Calculated properties

## NiMn6Fe2Sc3 [R-3m, #166]
PBEsol results
density of states within about 0.4 eV of the Fermi energy: 1.264 states/eV per atom
spin polarization near the Fermi level: -0.23 %
maximum atom-resolved spin moment: 1.626 μ_B

## V2NbSe4Te2 [P3m1, #156], ferromagnetic (11-20) planes stacked antiferromagnetically
MS-B86bl results
density of states within about 0.4 eV of the Fermi energy: 0.632 states/eV per atom
maximum atom-resolved spin moment: 0.819 μ_B

## Ni2NpSi2 [I4/mmm, #139]
PBEsol+SOC results
density of states within about 0.4 eV of the Fermi energy: 1.483 states/eV per atom
maximum atom-resolved spin moment: 2.964 μ_B
largest orbital moment magnitude on any atom: 2.946 μ_B

## In2AuCuPd6 [P-1, #2]
r2SCAN results
density of states within about 0.4 eV of the Fermi energy: 0.375 states/eV per atom

## PdNi2Co3FeMn [P-1, #2]
PBEsol results
density of states within about 0.4 eV of the Fermi energy: 1.160 states/eV per atom
spin polarization near the Fermi level: -20.43 %
maximum atom-resolved spin moment: 2.858 μ_B

## AuMn3V2 [P6_3/mmc, #194]
AM05 results
density of states within about 0.4 eV of the Fermi energy: 1.155 states/eV per atom

## Bi2HgAgSr2 [P3m1, #156], biaxially strained by +0.75% in the (0001) plane
MS1 results
density of states within about 0.4 eV of the Fermi energy: 0.264 states/eV per atom

## Ru4OsCrNb6 [Immm, #71]
r2SCAN results
density of states within about 0.4 eV of the Fermi energy: 0.897 states/eV per atom